Simulation summary

rev-vdW-DF2 run on Rh(CH2CHCH2)2* decomposition to Rh(CH2CHCH2)* + CH2CHCH2* on an Si-terminated MnP-type RhSi(011) slab with axes labelled so that b < a < c finished: d(Rh–C) at the transition state for the bond being cleaved = 2.65 Å, absolute value of the transition-state imaginary frequency, frozen slab = 287 cm⁻¹, net Bader charge of the adsorbate at the transition state = -1.69 e, ZPVE correction to the forward barrier height = -0.09 eV